First-principles data

* tetragonal Pr2PdSb4 in P-4m2: DFT (PBEsol) E_f -0.85 eV atom⁻¹
* orthorhombic Ac6CoIn2 in Immm: r2SCAN meta-GGA E_f -0.24 eV atom⁻¹
* orthorhombic Na2BaCdP2 in Pmc21: r²SCAN+rVV10 E_f -0.72 eV atom⁻¹
* monoclinic Na2Tl10O5I2 in C2/m: r²SCAN+rVV10 E_f -0.80 eV atom⁻¹
* CoSnBr5F in P21: r²SCAN+U E_f -1.03 eV atom⁻¹
* tetragonal LuReOsSi2 in I-4m2: r2SCAN meta-GGA E_f -0.56 eV atom⁻¹
* tetragonal Mg4TlSb2As in P4/mmm: r2SCAN meta-GGA E_f -0.45 eV atom⁻¹
* orthorhombic Y4Cu3Al5 in Amm2: r2SCAN meta-GGA E_f -0.45 eV atom⁻¹
* NbVO3(OH) in Cc: r²SCAN+rVV10 E_f -2.40 eV atom⁻¹
* rhombohedral MgBe4SiP2 in R-3m: r2SCAN meta-GGA E_f -0.26 eV atom⁻¹
* tetragonal SrTh2PN5 in I4/mcm: r2SCAN meta-GGA E_f -1.55 eV atom⁻¹
* tetragonal Li4Hf4Os3 in I4/mmm: r2SCAN meta-GGA E_f -0.32 eV atom⁻¹
* tetragonal Mg2RuB2 in P4/mbm: r2SCAN meta-GGA E_f 0.03 eV atom⁻¹
* FrLaS2 in P63/mmc: r²SCAN+rVV10 E_f -2.11 eV atom⁻¹
* orthorhombic Ta4NbB5 in Cmcm: DFT (PBE) E_f -0.82 eV atom⁻¹
* monoclinic AgTcCl6 in C2/c: r²SCAN+rVV10 E_f -0.86 eV atom⁻¹